Compound & Space group & Case & Method & Theoretical largest energy gap near the Fermi level [eV] & Theoretical energy gap between occupied and unoccupied states [eV] \\
\hline
Rb2Te5 & C2/m & - & RS-DDH & 0.958 & 0.958 \\
Ba2CdH6 & I4/mmm & Zn substituting for Cd, 1 in 5 & v2-sregTM & 1.776 & 1.776 \\